{"formula": "CuNi", "sg": "Pmma", "xc": "HSE06", "atomic volume [Å^3/atom]": 11.2}
{"formula": "zinc-blende boron phosphide", "sg": "F-43m", "case": "+3% shear strain between [110] and [001]", "experiment": "unstrained BP (zincblende, F-43m): band gap = 2.1 eV (300 K)", "xc": "HSE06", "calculated E_gap [eV]": 1.76}
{"formula": "Sc₂O₂Te", "sg": "P-3m1", "xc": "WC", "mean density of states in a window of roughly ±0.2 eV centred on EF [states/eV per atom]": 0.102}
{"formula": "Cu₂NiSi", "sg": "I4/mmm", "xc": "MACE-MPA-0 (machine-learned potential)", "formation energy [eV atom⁻¹]": -0.18}
{"formula": "CaBaF₄", "sg": "Cmcm", "xc": "r2SCAN", "atomic volume [Å^3/atom]": 18.7}
{"formula": "Ag₂ScLaF₈", "sg": "I4/mmm", "xc": "MS1", "remark": "doubtful", "harmonic average of the effective mass of holes over crystal directions [m0]": 8.843}
{"formula": "HfZrAg2", "sg": "P4mm", "xc": "r2SCAN", "remark": "without LO-TO splitting", "highest optical phonon frequency at Γ [cm^-1]": 196}
{"formula": "FeCu4S4", "sg": "I-42m", "xc": "PBEsol", "polycrystalline shear wave velocity [km/s]": 2.650, "Debye temperature derived from elastic moduli [K]": 351.0}
{"formula": "Sr3Ti2ZrO9", "sg": "P-3m1", "xc": "HSE06", "remark": "without LO-TO splitting", "highest optical phonon frequency at Γ [cm^-1]": 865}
{"formula": "LiRbS", "sg": "P4/nmm", "xc": "PET-OMAD-S (machine-learned potential)", "Voigt–Reuss–Hill shear modulus [GPa]": 17.54, "Young's modulus (Voigt–Reuss–Hill average) [GPa]": 43.01, "single-crystal elastic constant C11 [GPa]": 57.21, "single-crystal elastic constant C12 [GPa]": 8.94, "single-crystal elastic constant C13 [GPa]": 16.67, "single-crystal elastic constant C33 [GPa]": 38.48}
{"formula": "AlB2-type manganese diboride", "experiment": "saturation moment per atom = 0.0833 μB (AlB2 type, bulk magnetic measurements)", "xc": "optB88-vdW", "magnetization M [Bohr magnetons per atom]": 0.00}
{"formula": "PbGa₂Br₆", "sg": "R3", "case": "-4.5% biaxial strain in the (0001) plane", "xc": "rVV10", "wavenumber of the lowest-lying optical phonon at the Brillouin zone centre (negative if imaginary) [cm^-1]": 21.54}